DFT results

formula & symmetry & system & theory & result \\
\hline
pentatitanium trisilicide (Ti5Si3) & P6_3/mcm & vacancy-assisted Ta migration, on Ti's site, paired with a vacancy of Ti & DFT (r2SCAN) & magnetic moment of Ta in the lowest-energy state 0.0 μB; relaxation volume in the lowest-energy state -5.9 Å^3; closest Ta-Si contact in the lowest-energy structure 2.58 angstrom; closest Ta-Ti contact in the lowest-energy structure 3.08 angstrom \\
dititanium nitride (Ti2N) & P4_2/mnm & diffusion of interstitial Ta & DFT (r2SCAN) & magnetic moment of Ta in the lowest-energy state 0.0 μB; relaxation volume in the lowest-energy state 13.7 Å^3; closest Ta-N contact in the lowest-energy structure 2.08 angstrom \\